Simulation summary

When monoclinic potassium arsenide K5As4 in P2_1/c is calculated with r2SCAN+rVV10 (remark: the magnetic order is undecided), the magnetic moment is 0.1 μB/atom.
We ran r2SCAN+U on triclinic strontium vanadium oxide SrV4O10 in P-1 (remark: the magnetic order is undecided) and found that its magnetic moment is 0.1 μB/atom.
When orthorhombic Pt3Mo8Ti11Sc2B24 in Pmmm is calculated with DFT-PBEsol, the magnetic moment is 0.0 μB/atom.
We ran DFT (r2SCAN) on hexagonal titanium iron antimonide TiFeSb in P6_3mc and found that its magnetic moment is 0.0 μB/atom.
When Ba4Sc6O13 in Iba2 is calculated with DFT (r2SCAN), the magnetic moment is 0.0 μB/atom.
We ran DFT (r2SCAN) on rhombohedral Ir3Te2Se6 in R-3 and found that its magnetic moment is 0.0 μB/atom.
When Ba8V15TcO40(SeO3)8 in Pm is calculated with DFT (r2SCAN) (remark: the magnetic order is undecided), the magnetic moment is 0.0 μB/atom.
When monoclinic lithium calcium bromide Li2CaBr4 in C2/m is calculated with DFT (r2SCAN), the magnetic moment is 0.0 μB/atom.
When trigonal Dy6Ge2SiS14 in P3 is calculated with DFT (r2SCAN) (remark: 4f moments left out), the magnetic moment is 0.0 μB/atom.
We ran r2SCANh on Ca5V3O13 in P63/m and found that its magnetic moment is 0.0 μB/atom.
We ran DFT (r2SCAN) on cubic indium hafnium sulfide InHf4S8 in F-43m and found that its magnetic moment is 0.0 μB/atom.
When tetragonal intermetallic Ni2Pt3 in P4/m is calculated with DFT (r2SCAN), the magnetic moment is 0.6 μB/atom.
When tetragonal intermetallic Ta9Au2 in I4/mmm is calculated with DFT (r2SCAN), the magnetic moment is 0.0 μB/atom.
We ran DFT (r2SCAN) on tetragonal SnMoW16V5Sb in I4mm and found that its magnetic moment is 0.0 μB/atom.
When orthorhombic magnesium cobalt gallium oxide MgCoGaO4 in Imma is calculated with DFT (r2SCAN), the magnetic moment is 0.0 μB/atom.
We ran r2SCAN+U+rVV10 on monoclinic thallium titanium oxide Tl2Ti5O11 in C2/m and found that its magnetic moment is 0.0 μB/atom.
We ran DFT (r2SCAN) on rhombohedral lanthanum protactinium selenide LaPaSe2 in R-3m (remark: the magnetic order is undecided) and found that its magnetic moment is 0.0 μB/atom.
We ran r2SCAN+rVV10 on orthorhombic cesium scandium oxide Cs2Sc4O7 in Cmc2_1 and found that its magnetic moment is 0.0 μB/atom.
When Tl4MoO5 in P213 is calculated with DFT (r2SCAN), the magnetic moment is 0.0 μB/atom.
When triclinic Mg16Sb8N23F in P1 is calculated with r2SCANh, the magnetic moment is 0.0 μB/atom.
We ran DFT (r2SCAN) on monoclinic silver niobium oxide AgNb2O6 in P2_1/c and found that its magnetic moment is 0.0 μB/atom.
We ran hybrid DFT (HSE06) on Na2NiGa6Al20O41 in C2/m (remark: the magnetic order is undecided) and found that its magnetic moment is 0.0 μB/atom.
We ran DFT (r2SCAN) on monoclinic EuSbO4 in P2_1/c (remark: the magnetic order is undecided) and found that its magnetic moment is 1.0 μB/atom.
When monoclinic strontium gold oxide Sr5Au2O7 in C2/m is calculated with DFT (r2SCAN), the magnetic moment is 0.0 μB/atom.
We ran DFT (r2SCAN) on trigonal lutetium zirconium nitride LuZr2N in P-3m1 and found that its magnetic moment is 0.0 μB/atom.
When rhombohedral barium titanium nitride Ba3Ti14N21 in R3 is calculated with DFT (r2SCAN), the magnetic moment is 0.0 μB/atom.
When Nb2C in P-3m1 is calculated with DFT (r2SCAN), the magnetic moment is 0.0 μB/atom.
When half-Heusler SnPdHf in F-43m is calculated with DFT (r2SCAN), the magnetic moment is 0.0 μB/atom.
We ran DFT (r2SCAN) on Ca2Nb3Ge4 in P21/c and found that its magnetic moment is 0.0 μB/atom.
We ran DFT (r2SCAN) on cubic zirconium tantalum nitride Zr3Ta3N in Fd-3m and found that its magnetic moment is 0.0 μB/atom.
When orthorhombic Ga32As8P23N in I222 is calculated with r2SCANh, the magnetic moment is 0.0 μB/atom.
We ran r2SCAN+rVV10 on tetragonal cesium yttrium copper phosphide Cs2YCuP2 in P-4m2 and found that its magnetic moment is 0.0 μB/atom.